Simulation summary

Crystal & System & Theory & Remark & Result \\
\hline
near-interface Zn_Hf in an a-HfO$_{2}$/a-InGaZn$_{4}$O$_{7}$ stack & 4.7 Å into the amorphous HfO2 from interface 1, at a site bonded to 7 O & hybrid DFT (HSE06) & one site in one model; its depth differs with its charge; this method missed its lab check & Fermi level above the amorphous InGaZn$_{4}$O$_{7}$ VBM at which charge states 0 and -2 have equal formation energy 1.67 eV; E$_{c}$ − E(0/-2), amorphous InGaZn$_{4}$O$_{7}$ 0.80 eV; Fermi level above the amorphous HfO$_{2}$ VBM at which charge states 0 and -2 have equal formation energy 1.51 eV; E$_{c}$ − E(0/-2), amorphous HfO$_{2}$ 4.04 eV \\
near-interfacial V_O defect containing 2 added H atoms, a-Al$_{2}$O$_{3}$ on a-InGaZn$_{4}$O$_{7}$ & 5.2 Å into the amorphous Al2O3 from interface 1 & TASK & one site in one model; the passivant doesn't stay bonded at the defect; includes a wider rearrangement of the stack; an unsure charge correction; the same calculation in HSE06 missed its lab check & Fermi level above the amorphous InGaZn$_{4}$O$_{7}$ VBM at which charge states +4 and +2 have equal formation energy 1.48 eV \\